| formula | case | theory | remark | C-13 isotropic hyperfine constant (A_iso) on the maximum-spin atom, charge state -1 [MHz] |
|---|---|---|---|---|
| Si vacancy near the interface of SiO2 on 4H-SiC(11-20) | 3.8 Å into the 4H-SiC from interface 2, at a site bonded to 4 C | HSE06 | one site in one model; this method missed its lab check | 46.9 |